Within HSE06, C2H8NNaO6P2 (P-1) is found to have an ε∞ of 2.41, a refractive index (RI) of 1.55, a refractive index anisotropy (Δn) of 0.046, a normal-incidence reflectivity from ε∞ of 0.047 and an electronic part of the polarisability (αel) of 14.1 Å³ per formula unit.

Within r2SCAN, Ca2P2O7·2H2O (P-1) (remark: without LO-TO splitting) is found to have a maximum zone-center phonon frequency (no LO-TO splitting) of 3495 cm-1.